formula	symmetry	system	theory	dilatation ΔV/V [%]
Sr2ZrTiO6	I4/m, No. 87	at 3 GPa	GGA-PBEsol	-1.722
IrCo3GeSi3	R3, No. 146	at 5 GPa	GGA-PBE	-2.215
CdZnAsCl	R3m, No. 160	at 1 GPa	GGA-PBEsol	-3.003
tetragonal hafnium oxide	-	at 20 GPa	GGA-PBE	-8.537
YCd4SbO4	P4/mmm, No. 123	at 2.5 GPa	GGA-PBE	-3.046
Y3GaN4	P3m1, No. 156	at 4 GPa	GGA-PBE	-4.017
NbRu	P4/mmm	at 12 GPa	GGA-PBEsol	-4.189
WMoCo3Ru3	P-6m2, No. 187	at 5 GPa	GGA-PBE	-1.677
Co4GeSi3	R3, No. 146	at 6 GPa	r²SCAN	-2.429
Ge2VBiS5	P3m1, No. 156	at 3 GPa	rVV10	-5.210
Mg6Sb3As	R-3m, No. 166	at 2 GPa	r²SCAN	-3.929
NbWMo2S8	P-6m2, No. 187	at 1.5 GPa	PBE+D3(BJ)	-2.571
La2GaScO6	P4/mmm, No. 123	at 5 GPa	DFT-LDA	-2.398
β-tridymite silica	-	at 6 GPa	r²SCAN	-3.495
PbCdS2	P3m1	at 2 GPa	r²SCAN	-4.288
Cu2GaAl2	P3m1, No. 156	at 6 GPa	GGA-PBEsol	-4.832
Cs2Pb2Cl3I3	P-4m2, No. 115	at 6 GPa	GGA-PBE	-19.44
ZrTaCSi	R3m, No. 160	at 6 GPa	GGA-PBE	-3.189
FeNi5	P-3m1	at 8 GPa	GGA-PBE	-3.717
BaSnGe3O9	P-6c2, No. 188	at 4 GPa	GGA-PBEsol	-3.643
Ba2HfZrTe6	P-3m1, No. 164	at 3 GPa	GGA-PBE	-7.563
InAlSb2	P-4m2, No. 115	at 4 GPa	DFT-LDA	-6.356
BaPbTi2O6	P4/mmm, No. 123	at 15 GPa	GGA-PBEsol	-6.720
InAl2Sb3	P3m1, No. 156	at 4.5 GPa	GGA-PBEsol	-7.322